HSE06 gives chalcopyrite CuAlS2 (I-42d) an enthalpy of formation of -0.99 eV per atom.